[r2SCAN+rVV10//rev-vdW-DF2] N2H4* → NH2NH* + H* on Cp-precovered Ru(10-15) (1.8 Cp/nm²), periodic surface cell of 1.69 square nanometres (remark: the same calculation in rev-vdW-DF2 missed its lab check on clean surfaces' barriers; any barrier to entering the layer is left out): Ea,app (from the gas-phase reactant) = -1.21 eV
[rev-vdW-DF2] the reaction MoF6* → MoF5* + F* on Mo(110) precovered with 3.6 CH3 per nm², 1.12 nm² cell (remark: this method missed its lab check on clean surfaces' barriers; any barrier to entering the layer is left out; the saddle is mainly another motion than the bond's breaking; further bonds break past the saddle): Ea,app (from the gas-phase reactant) = -2.16 eV